## CO2 (space group Pbcn)
HSE06+D3(BJ) results
calculated band gap: 8.45 eV

## Cd6Cu (space group R-3)
r2SCAN-L results
calculated band gap: 0.00 eV

## AgZnPS2O2 (space group C2)
DD-RSH-CAM results
calculated band gap: 4.22 eV

## MgO (space group Pm-3m)
optB88-vdW results
calculated band gap: 2.05 eV
measured: MgO (cubic, Fm-3m): band gap = 7.5 eV